Co$_7$Pt$_3$ [C2/m]
functional: r²SCAN
formation energy: -0.08 eV/atom

stannite-type Cu$_2$HgSnSe$_4$, (101) surface plane
functional: r2SCAN+rVV10
γ$_{surf}$: 0.51 J/m^2

Nb$_2$Se$_2$S [P2$_1$/m]
functional: r2SCAN+rVV10
formation energy: -1.12 eV/atom

dicalcium germanide (Ca$_2$Ge) [Pnma], (100) surface plane
functional: r2SCAN+rVV10
γ$_{surf}$: 0.84 J/m^2

Hf4ON [P21/c], (10-1) surface
functional: r2SCAN+rVV10
vacuum work function: 3.95 eV

TbGeBi [Cmcm]
functional: r2SCAN+rVV10
average volume per atom: 25.2 Å^3/atom

Th$_3$NbC$_4$ [Pm-3m]
functional: r2SCAN+rVV10
average volume per atom: 17.0 Å^3/atom

CaHf$_2$P$_3$ [P-3m1]
functional: r²SCAN
formation energy: -1.45 eV/atom

Y$_3$Au [Pnma]
functional: r²SCAN
compression modulus: 52 GPa

GdAl$_4$ [Imma], (121) surface plane
functional: r²SCAN
γ$_{surf}$: 1.12 J/m^2

ordered ZnGeAs$_{0.5}$P$_{1.5}$ [C2]
functional: a search for surface states (r2SCAN)
remark: may differ on a face or cut of like energy
theoretical extent of unoccupied surface states into the band gap: 0.70 eV
theoretical intrusion of filled surface bands into the bulk gap: 0.00 eV
theoretical total extent of surface states into the band gap: 0.70 eV

copper germanide (Cu$_3$Ge) [Pm-3m]
functional: r²SCAN
shear modulus: 50 GPa
modulus of elasticity in tension: 134 GPa

Mg$_{14}$AgIn [P4/mmm]
functional: r²SCAN
compression modulus: 43 GPa

Zr$_6$Ga$_2$C [P2$_1$/c], dilute solid solution of ytterbium
functional: r²SCAN
E$_{sol}$(Yb_Zr): 0.76 eV
solution energy of Yb on the Zr site at saturation: 0.76 eV
ΔV per Yb-for-Zr substitution: 5.7 Å3

Ge$_7$WF$_{32}$ [R3m]
functional: optB86b-vdW
remark: the magnetic order is undecided
maximum magnetic moment on an individual atom: 0.77 Bohr magnetons
saturation magnetic polarisation J$_s$: 0.04 T
energy change from FM to the most stable non-FM ordering: 3 meV per magnetic atom

Cu16Cd7GaO32 [I-4]
functional: r2SCAN+U
average volume per atom: 10.5 Å^3/atom

BaMgO$_2$ [P4/mmm]
functional: HSE06
theoretical smallest direct gap: 2.13 eV

BaRhAs [P213]
functional: r2SCAN+rVV10
formation energy: -1.02 eV/atom

Ag$_2$ZrTeO$_6$ [R-3]
functional: HSE06
theoretical VBM–CBM gap: 3.45 eV

AcTaO$_4$ [Cmc2$_1$]
functional: r²SCAN
ρ$_{calc}$: 9.18 g/cm³
energy above the lowest-energy combination of other phases: -86 meV per atom
cohesive energy E$_c$: 7.34 eV/atom

BaZnGeSe4 [Ama2]
functional: r²SCAN
formation energy: -1.12 eV/atom

Cu$_8$Ti$_{15}$IrO$_{40}$ [P1]
functional: HSE06
ρ$_{calc}$: 5.04 g/cm³
energy above the lowest-energy combination of other phases: 69 meV per atom

CuSi$_2$P$_3$ [Cc]
functional: r²SCAN
particle flatness (Wulff model): 1.04

CdIn$_4$Sb$_4$Se [Cm]
functional: HSE06
theoretical VBM–CBM gap: 0.45 eV

Zn$_2$Ti$_3$O$_8$ [P6$_3$mc], gallium on the titanium site
functional: r2SCAN, against HSE06's band edges
donor ionisation energy (E$_C$ − E$_D$): 3.28 eV
acceptor ionization energy: 0.85 eV
ionization energy of the deepest defect level, measured from the nearer band edge: 0.85 eV

MgZrN$_2$ [R-3m], neutral nitrogen monovacancy, under nitrogen-rich conditions
functional: r²SCAN
formation energy E$_f$: 3.75 eV

AgRuF$_7$ [P2$_1$/c], (100) surface plane
functional: the study of adsorption in HSE06 (starting from r2SCAN+rVV10's structures)
ΔE$_{ads}$(CO) at the HSE06 level: -0.05 eV

Ag$_2$CdSiSe$_3$S [Cm], interstitial cobalt
functional: r2SCAN+rVV10, against HSE06's band edges
donor ionisation energy (E$_C$ − E$_D$): 0.68 eV
ionization energy of the deepest defect level, measured from the nearer band edge: 0.68 eV

TaMo$_2$O$_6$ [P4$_2$/mnm]
functional: HSE06
maximum magnetic moment on an individual atom: 1.56 Bohr magnetons
saturation magnetic polarisation J$_s$: 0.00 T
energy change from FM to the most stable non-FM ordering: -56 meV per magnetic atom

BiIrO$_4$ [C2/c], (100) surface plane
functional: r²SCAN
r2SCAN molecular adsorption energy of H$_2$: -0.09 eV

Cd$_2$Zn [Fm-3m]
functional: r²SCAN
magnetic moment: 0.00 Bohr magnetons per atom

MnCu$_4$ [I4/m]
functional: r²SCAN
maximum magnetic moment on an individual atom: 3.83 Bohr magnetons
saturation magnetic polarisation J$_s$: 0.78 T
Fermi-level spin polarization magnitude: 6 %
energy change from FM to the most stable non-FM ordering: 112 meV per magnetic atom